Q: What does PBEsol give for Al5In3P2As2Sb4 (Cm, monoclinic) (+0.8% biaxial strain in the (010) plane)?
A: The theoretical lowest direct bandgap is 0.385 eV.

Q: What does r²SCAN give for TaNbCo3Cu3 (P-6m2, hexagonal) (+1.2% biaxial strain in the (11-20) plane)?
A: The density of electronic states g(E) within roughly 0.2 eV on either side of the Fermi level is 0.765 states/eV per atom, the total energy per atom referenced to zero strain is 3.806 meV atom⁻¹ and the direction-averaged in-plane stress σip (positive for tension) is 4.138 GPa.

Task: estimate the MACE-MPA-0 (machine-learned potential) result for ordered Sc0.5Ga0.5N (P3m1, trigonal).
Answer: volume per atom 13.1 Å³/atom

Q: What does PBEsol give for Li2NbAsO6 (R3, rhombohedral) (-1.5% uniaxial strain along [0001])?
A: The volume per atom is 10.2 Å³/atom.